Calculated properties

According to r2SCAN, a (0001) slab of GaTl2Hf4N2 in P-6m2 has a surface energy of 0.72 J/m2.

At the r2SCAN level, Al4CuFe3 in P4/mmm shows a bulk modulus of 137 GPa.